Computed values

TiWPtAl5 (space group Pmm2) by r2SCAN+rVV10 -> heat of formation -0.44 eV/atom
Cu2GaAlO4 (space group Pnnm) by optB88-vdW (remark: doubtful: it includes the strain energy of another functional's geometry) -> heat of formation -1.89 eV/atom
ZrWGeS6 (space group P3m1) by HSE (remark: doubtful: it includes the strain energy of another functional's geometry) -> heat of formation -0.73 eV/atom
ordered GeS0.5Se1.5 (space group P-3m1) by SOGGA11 (remark: doubtful: it includes the strain energy of another functional's geometry) -> heat of formation -0.06 eV/atom
Ti2FeIr2PdAl2 (space group P-4m2) by MACE-MPA-0 (machine-learned potential) -> heat of formation -0.81 eV/atom
ordered PbSe0.5S0.5 (space group C2/m) by LDA -> heat of formation -0.56 eV/atom
Pb7Si (space group P-43m) by PET-OMat-S (machine-learned potential) -> heat of formation 0.34 eV/atom
NbWRhAl (space group P4mm) by OFR2 -> heat of formation -0.27 eV/atom
Mg6S5Se (space group C2/m) by LAK (remark: doubtful: it includes the strain energy of another functional's geometry) -> heat of formation -1.59 eV/atom
Ga4SnSb2S (space group I-42m) by PET-OMAD-S (machine-learned potential) -> heat of formation -0.17 eV/atom
Sr2PdPtP2 (space group Pc) by MACE-MPA-0 (machine-learned potential) -> heat of formation -1.07 eV/atom
BaSrCa3Te5 (space group Cm) by HSE (remark: doubtful: it includes the strain energy of another functional's geometry) -> heat of formation -1.88 eV/atom
Y3AgAl3Ge2 (space group P-62m) by OFR2 -> heat of formation -0.67 eV/atom
In2Ga2N3As (space group Cm) by GGA-PBEsol -> heat of formation -0.04 eV/atom
HfTi3Ge2 (space group Fmm2) by r²SCAN -> heat of formation -0.62 eV/atom
CeNiAs (space group P63/mmc) by OFR2 -> heat of formation -1.08 eV/atom